According to r2SCAN meta-GGA, Mo at the coincidence interface of Ir(111) with Si-terminated 3C-SiC(111) (most stable site, one solute atom per 0.77 nm², matched at 4:3 surface cells, rotated by 30°, SiC strained by 1.9% and 1.9%) (remark: an idealized interface, with no sites tried inside the SiC) has a distance between the molybdenum solute and its closest iridium neighbor of 2.64 Å, a Mo solute charge from Bader analysis of 1.24 e, a Hirshfeld-projected local moment on the Mo impurity atom of 0.00 μ_B and a Voronoi volume VV of solute Mo of 14.0 Å³.